| Compound | Space group | System | Method | Density of states within about 0.2 eV of the Fermi level [states/eV per atom] |
|---|---|---|---|---|
| rhombohedral tantalum niobium phosphide (Ta2NbP3) | R32 | - | HSE06 hybrid DFT | 0.115 |
| triclinic niobium rhenium sulfide (NbReS4) | P-1 | isolated sheet, 2-layer-thick film | r2SCAN+D3(BJ) | 0.269 |